{"formula": "oxygen vacancy with an added nitrogen atom near the interface of amorphous SiO2 deposited on monolayer MoS2", "case": "distance from interface 1 into the amorphous SiO2: 1.8 Å", "xc": "HSE06+D3(BJ)", "remark": "one site in one model", "net spin polarization N↑ − N↓ in charge state -1 [μB]": 0.00, "nearest-neighbor distance of the N atom, to Si, charge state -1 [Å]": 1.637, "intrinsic atomic orbital charge, N atom, q = -1 [e]": -1.24}
{"formula": "reaction Si2Cl6* → 2 SiCl3* on Si-terminated IrSi(011) (axes b < a < c) precovered with 5.1 F per nm²", "case": "periodic surface cell of 1.57 square nanometres", "xc": "harmonic transition-state theory on rev-vdW-DF2", "remark": "this method missed its lab check on clean surfaces' barriers; only an estimate, as no saddle converged; may be too fast, as any rise to the separated fragments isn't counted", "log10 k_fwd (s⁻¹) at 200 °C": -13.3, "log10 k_fwd (s⁻¹) at 300 °C": -8.7, "log10 k_fwd (s⁻¹) at 400 °C": -5.5, "log10 of the reactive sticking probability at 300 °C, assuming no blocking by the layer": -21.9}